DFT results

We ran DFT-HSE06 on Be on C's site next to Be on C's site in C [Fd-3m] (charge +1, spin 1/2, about Cs symmetry, nucleus: Be with 6 C at 1.60 to 1.97 Å and 1 Be at 1.84 Å, part of the defect, 3.22 Å from the atom with the most spin) and found that its isotropic part of the beryllium-9 hyperfine coupling tensor is 0.20 MHz, its ⁹Be dipolar HFC constant A_dip (A∥ = A_iso + 2A_dip) is -1.06 MHz, its C_Q(⁹Be) is 1.75 MHz, its η_Q is 0.39, its Voronoi spin population of the atom is 0.017 electrons and its p-projected spin magnetization within the atom's PAW sphere is 0.019 electrons.
We ran DD-PBE0 on HSE06 geometries on the magnesium–beryllium complex (Mg_Si–Be_Si) in 4H-SiC (4H polytype, charge -1, spin 1/2, on the hexagonal site of Si and the hexagonal site of Si, about C1 symmetry, nucleus: Be with 3 C at 1.78 to 1.82 Å, part of the defect, 3.61 Å from the atom with the most spin) (remark: may be spin-contaminated) and found that its isotropic part of the beryllium-9 hyperfine coupling tensor is 0.00 MHz, its ⁹Be dipolar HFC constant A_dip (A∥ = A_iso + 2A_dip) is 0.52 MHz, its C_Q(⁹Be) is 1.38 MHz and its Voronoi spin population of the atom is -0.015 electrons.